Simulation summary

Q: What does r2SCAN meta-GGA give for Ba₂O₅ScY (space group Cmc2₁, no. 36)?
A: The Ba 5p orbital occupancy per atom is 5.9, the centre of gravity of the occupied Ba 5p states with respect to the top of the valence band is -10.51 eV, the Y 4d orbital occupancy per atom is 1.3, the centre of gravity of the occupied Y 4d states with respect to the top of the valence band is -1.74 eV, the Sc 3d orbital occupancy per atom is 1.3 and the centre of gravity of the occupied Sc 3d states with respect to the top of the valence band is -1.90 eV.

Q: What does r2SCAN meta-GGA give for zinc sulphide (ZnS) (space group P3m1, no. 156)?
A: The Zn 3d orbital occupancy per atom is 10, the centre of gravity of the occupied Zn 3d states with respect to the top of the valence band is -6.13 eV, the S 3p orbital occupancy per atom is 5.2 and the centre of gravity of the occupied S 3p states with respect to the top of the valence band is -2.62 eV.